Within LDA, C8H8Fe2N8O4S2 in P-1, No. 2 (at 0.5 GPa) (remark: doubtful: a label or description may not fit the structure that was computed) is found to have a computed minimum direct band gap of 0.828 eV.
Within PET-MAD-S 1.6 (machine-learned potential), Ta2SiC in P6_3/mmc, No. 194 (remark: without LO-TO splitting) is found to have a maximum zone-center phonon frequency (no LO-TO splitting) of 553 cm-1.
UAsSe in I4/mmm was studied in PBEsol, where its computed energy gap equals 0.00 eV. In experiments on UAsSe (PbFCl type, P4/nmm), the band gap is 0 eV (metallic, no gap).
Within TM, CoRhPt4 in Cmmm is found to have an electronic DOS in a window of about ±0.2 eV centered on the Fermi energy of 1.075 states/eV per atom, a spin polarization P close to the Fermi level of -9.46 % and a highest spin magnetic moment among all atomic sites of 2.093 μB.
Ni8W in I4/mmm, No. 139 (+1.2% uniaxial strain along [100]) was studied in PET-OMat-S (machine-learned potential), where its volume per atom equals 11.3 Å³ per atom.
Ni3Fe4Mn in C2, No. 5 was studied in PBEsol (remark: doubtful), where its formation energy from the elements equals 0.02 eV per atom.
Within SevenNet-l3i5 (machine-learned potential), Ni5Co3Ge4 in P3m1, No. 156 is found to have a bulk modulus of 180 GPa.
Within r2SCAN, Ni2Pd2TiHf2Sb4 in Pm, No. 6 (at 16 GPa) is found to have a lattice parameter a of 6.464 Å, a unit-cell edge length b of 3.940 Å, a lattice constant c of 7.425 Å, a ρ_calc of 10.73 g cm⁻³, a mean nearest-neighbor separation of 2.521 Å and a smallest first-neighbour distance of antimony of 2.433 Å.
Within PBEsol, PtCo8 in I4/mmm, No. 139 is found to have a formation energy from the elements of 0.00 eV per atom.
SnZnTl2Se4 in I-42m, No. 121 was studied in PBEsol, where its lowest zone-center optical phonon frequency (negative if imaginary) equals 23.83 cm-1.
C4HAs5 in P2_1/c, No. 14 was studied in rVV10, where its bulk modulus equals 31 GPa.
SnC2N2Te2 in P-1, No. 2 was studied in r2SCAN+rVV10, where its volume per atom equals 24.0 Å³ per atom.